According to r²SCAN+rVV10, the etch step (*Si)2(*SiH)Si(NH2) + H2O(g) → (*Si)2(*SiH)Si(OH) + NH3(g) (H2O replacing NH2) on Si(100)-(2×1), with one NH2 and one H on each dimer, and every NH2 on the same side of the row (1.18 nm² cell) (remark: not checked against measurements) has an E_ads of the reactant (negative if bound) of -0.55 eV, a reaction energy from separated reactants to separated products of -0.44 eV, an energy of the adsorbed products relative to the separated reactants of -0.64 eV and an E_des of the gaseous product of 0.20 eV.
At the RPBE//r²SCAN+rVV10 level, the reaction O-Si(nPr)(OMe)2* + H2O → O-Si(OH)(OMe)2* + C3H8 (co-reactant's ligand exchange; following O-H* + Si(nPr)(OMe)3 → O-Si(nPr)(OMe)2* + MeOH; the grafted Si is bonded to one O of the surface) on hydroxylated (101) surface of α-cristobalite SiO2, 4.9 OH nm⁻², all single silanols (1.63 nm² cell) (remark: not checked against measurements) shows a reactant adsorption energy (negative if bound) of -0.24 eV, a reaction energy from separated reactants to separated products of -1.40 eV, a best-site reaction energy including product desorption, from separated reactants to separated products (best of the sites found) of -1.41 eV, a reaction energy ΔE, separated reactants → adsorbed products (before desorption) of -0.96 eV and a ΔE_des of the gaseous product of -0.44 eV.